Calculated properties

Crystal; System; Functional; Remark; C_Q(⁵⁵Mn) [MHz]
alpha-GaN; indium–manganese defect pair (In(Ga)–Mn(Ga)), charge +2, spin 1, about C1 symmetry, nucleus: Mn with 4 N at 1.78 to 1.82 Å, part of the defect and with the most spin; DD-PBE0 on HSE06 geometries; not checked against measurements; -9.84